Calculated properties

formula; symmetry; theory; wavelength of the dip in R(λ) [nm]; reflectance R(λ_dip) [%]
Y8AsP3Se4; R-3m; r2SCAN; 650; 8
NbNi₄Cu₃O₁₂; Im3̄; r2SCAN+U; 580; 18
Al₄Ag₈Sc; I4/mmm; r2SCAN; 460; 52
Mn₂NiSe₄; Fd3̄m; r2SCAN; 740; 33